Computed values

crystal & space group & case & functional & remark & result \\
\hline
Hf3ZrS2Se6 & - & isolated sheet & SCAN+rVV10 & - & CBM depth below vacuum 5.07 eV \\
Cs2MoCl4Br2 & I4/mmm & substitutional potassium on the cesium site, sublattice concentration 1/8 & r2SCAN meta-GGA & - & net spin magnetic moment per cell 8 μB; largest local spin magnetic moment μ_spin 1.500 μB \\
Fe10CoPd & C2/m & - & HSE06 hybrid DFT & - & computed bandgap 0.00 eV \\
Cr3Si-type Mo3Pt & - & substitutional iron on the molybdenum site, sublattice concentration 1/24 & HSE06 hybrid DFT & - & average DOS within approximately ±0.4 eV of the Fermi level 0.742 states/eV per atom; spin polarization around the Fermi energy -2.27 %; net spin magnetic moment per cell 1.818 μB; largest local spin magnetic moment μ_spin 3.382 μB \\
WNi2Co & Ama2 & - & r2SCAN meta-GGA & doubtful: the cells may be in different spin or electronic states, so their differences needn't come from the stated change & average DOS within approximately ±0.4 eV of the Fermi level 0.772 states/eV per atom \\
ZrPd12Bi3 & P4/mmm & neutral oxygen in an interstitial position, 32 atoms per supercell, pure elements as reference & r2SCAN+D3(BJ)-ATM & doubtful: it includes the strain energy of another functional's geometry & E_form -1.24 eV \\
Ti4WGe3 & I4/mcm & - & HSE12s & - & computed bandgap 0.00 eV \\
NbWMn4 & F-43m & substitutional titanium on the tungsten site, sublattice concentration 1/4 & DFT (PBEsol) & - & substitution energy -0.51 eV \\
Sn3Te & P4/mmm & (110) facet, film thickness 9.2 Å & r2SCAN+SOC & - & work function Φ 4.04 eV \\
TiNiAl2 & - & (001) film, about 12 Å thick (on the ordered crystal's own axes), with Ge for the outermost Al & DFT (PBEsol) & - & average DOS within approximately ±0.2 eV of the Fermi level 0.783 states/eV per atom \\
TiCrC2 & P6_3/mmc & neutral vacancy on the chromium sublattice, cell size N_atoms = 32 & MS1 & - & average DOS within approximately ±0.4 eV of the Fermi level 0.385 states/eV per atom \\
Hf3Ag & Pm-3n & - & r2SCAN meta-GGA & - & density 13.01 g/cc; average distance from each atom to its closest neighbor 2.819 Å; a-axis length 5.476 Å; Hf–neighbour distance averaged over the 14 closest atoms 3.182 Å \\